First-principles data

[r2SCAN+rVV10] Fm-3m CaS(100) on Fddd RuAl2(001): work of separation = 0.846 J/m2, smallest cross-interface atomic separation = 2.58 Å, interface dipole barrier = -1.82 eV
[r2SCAN+rVV10] RuGe(100) (P213) with a Nb4N5(001) (I4/m) overlayer (remark: this method failed a lab check: work of separation): work of separation = 2.04 J/m2
[r2SCAN+rVV10] PbSe(100) (Fm-3m) with a Cu2GeTe3(010) (Imm2) overlayer, lattice match 3 (remark: this method failed a lab check: work of separation): work of separation = 0.339 J/m2
[r2SCAN+rVV10] ZnSe(110) (F-43m) with a LaPt2(110) (Fd-3m) overlayer (remark: this method failed a lab check: work of separation): work of separation = 1.58 J/m2
[r2SCAN+rVV10] R3m InSe(0001) on I4/mmm Ba2ZrO4(001): work of separation = 0.301 J/m2, smallest cross-interface atomic separation = 3.21 Å, interface dipole barrier = 0.683 eV
[r2SCAN+rVV10] Im-3m Mo(110) on F-43m GaSb(110) (remark: this method failed a lab check: work of separation): work of separation = 2.45 J/m2
[r2SCAN+rVV10] I-42d CuAlS2(110) on Fm-3m NaI(110): work of separation = 0.341 J/m2, smallest cross-interface atomic separation = 2.71 Å, interface dipole barrier = 1.37 eV
[r2SCAN+rVV10] R3m BaTiO3(11-20) on I-42m Ag2ZnSnS4(001), fit 2: work of separation = 0.573 J/m2, smallest cross-interface atomic separation = 2.20 Å